Computed values

Pb2ZrSnO6 [Cm]
functional: GGA-PBEsol
calculated energy band gap: 2.51 eV

Nb₂Si₃C₅ [R3m], at a pressure of 6 GPa
functional: r²SCAN
calculated energy band gap: 0.00 eV